Calculated properties

crystal; space group; case; experiment; method; remark; direction-averaged hole mass mh (harmonic mean) [m_e]
In2Al2AsSb3; Fmm2; -; -; r²SCAN; -; 0.132
C6H12S2; P-1; -; -; r²SCAN; doubtful; 5.200
CH7Ga3O; P-1; biaxially strained by -1.2% in the (010) plane; -; HSE06+D3(BJ); doubtful; 1.002
ordered Ba0.5Sr0.5Se0.75Te0.25; I4/mmm; at a pressure of 8 GPa; -; GLLB-SC; doubtful; 0.432
C4Cl6; C2/m; -; -; PBEsol+D3(BJ); -; 2.142
AlGaTe2; Cm; -3% biaxial strain in the (001) plane; -; LDA; -; 0.318
CaBaSbH; P6_3mc; -; -; optB88-vdW; doubtful; 1.171
ordered In0.2Ga0.8As0.2P0.2Sb0.6; P1; -; -; MGGAC; -; 0.180
CH3Cl3Sn; Pnma; at a pressure of 3 GPa; -; rVV10; doubtful; 1.304
rubidium nickel lead oxide (Rb2NiPbO4); P2/m; -; -; HSE; doubtful; 1.438
TiSi3C4; Amm2; -; -; revTPSS; doubtful; 1.319
chalcopyrite-type ZGP; -; -; hole mass 0.5 m_e (260 to 430 K, transport); GGA-PBEsol; -; 0.201